Computed values

Formula	Theory	Remark	Free energy of adsorption with harmonic vibrational contributions at 200 °C and 10 Pa [eV]	Free energy of adsorption with harmonic vibrational contributions at 300 °C and 10 Pa [eV]	Free energy of adsorption with harmonic vibrational contributions at 400 °C and 10 Pa [eV]
atomic chlorine adsorbed on ruthenium (0001)	rev-vdW-DF2	this method missed its lab check on binding energies	-3.01	-2.80	-2.59